Calculated properties

r²SCAN gives Fe4Ni5Pt3 in P-1, triclinic a mean Bader charge on iron atoms of 0.58 e, a mean Bader charge on nickel atoms of 0.04 e and a mean Bader charge on platinum atoms of -0.84 e.
r²SCAN gives ScCo2Si2 in I4/mmm, tetragonal a mean Bader charge on scandium atoms of 1.64 e, a mean Bader charge on cobalt atoms of -0.73 e and a mean Bader charge on silicon atoms of -0.09 e.
r²SCAN gives Sr3Mg4In2 in C2/m, monoclinic a mean Bader charge on strontium atoms of 1.26 e, a mean Bader charge on magnesium atoms of 0.34 e and a mean Bader charge on indium atoms of -2.42 e.
r2SCAN+U predicts that RaPuO4(OH)·H2O in P-1, triclinic has a mean Bader charge on radium atoms of 1.73 e, a mean Bader charge on plutonium atoms of 2.78 e, a mean Bader charge on oxygen atoms of -1.06 e and a mean Bader charge on hydrogen atoms of 0.61 e.
r²SCAN gives Zr2CBi in P63/mmc, hexagonal a mean Bader charge on zirconium atoms of 1.60 e, a mean Bader charge on carbon atoms of -2.25 e and a mean Bader charge on bismuth atoms of -0.96 e.
r2SCAN+rVV10 gives CuVP2S6 in P1, triclinic a mean Bader charge on copper atoms of 0.56 e, a mean Bader charge on vanadium atoms of 1.52 e, a mean Bader charge on phosphorus atoms of 1.19 e and a mean Bader charge on sulfur atoms of -0.74 e.
r2SCAN+rVV10 gives CaTeSe2 in P4/mmm a mean Bader charge on calcium atoms of 1.52 e, a mean Bader charge on tellurium atoms of 0.25 e and a mean Bader charge on selenium atoms of -0.89 e.
r²SCAN predicts that HfPd6Bi in P4/mmm, tetragonal has a mean Bader charge on hafnium atoms of 1.87 e, a mean Bader charge on palladium atoms of -0.41 e and a mean Bader charge on bismuth atoms of 0.58 e.
r2SCAN+rVV10 gives LiTlThTe3 in Cmcm, orthorhombic a mean Bader charge on lithium atoms of 0.87 e, a mean Bader charge on thallium atoms of 0.55 e, a mean Bader charge on thorium atoms of 2.03 e and a mean Bader charge on tellurium atoms of -1.15 e.
r²SCAN predicts that CaPb3Cl4F4 in P4mm, tetragonal has a mean Bader charge on calcium atoms of 1.69 e, a mean Bader charge on lead atoms of 1.50 e, a mean Bader charge on chlorine atoms of -0.74 e and a mean Bader charge on fluorine atoms of -0.81 e.
r2SCAN+rVV10 gives TlAc3O3 in C2/m, monoclinic a mean Bader charge on thallium atoms of -1.52 e, a mean Bader charge on actinium atoms of 2.00 e and a mean Bader charge on oxygen atoms of -1.49 e.
r²SCAN gives Sc5MgIn3 in P63/mcm, hexagonal a mean Bader charge on scandium atoms of 1.27 e and a mean Bader charge on indium atoms of -2.46 e.
r2SCAN+rVV10 predicts that Fr2O2 in Immm, orthorhombic has a mean Bader charge on francium atoms of 0.82 e and a mean Bader charge on oxygen atoms of -0.82 e.
r2SCAN+rVV10 predicts that CsHICl in Pm, monoclinic has a mean Bader charge on cesium atoms of 0.85 e, a mean Bader charge on hydrogen atoms of 0.33 e, a mean Bader charge on iodine atoms of -0.66 e and a mean Bader charge on chlorine atoms of -0.52 e.
r2SCAN+rVV10 predicts that BaCaHgSb2 in Cmc21, orthorhombic has a mean Bader charge on barium atoms of 1.32 e, a mean Bader charge on calcium atoms of 1.40 e, a mean Bader charge on mercury atoms of -0.39 e and a mean Bader charge on antimony atoms of -1.16 e.
r²SCAN gives ScZrAu in Cmcm, orthorhombic a mean Bader charge on scandium atoms of 1.55 e, a mean Bader charge on zirconium atoms of 0.38 e and a mean Bader charge on gold atoms of -1.93 e.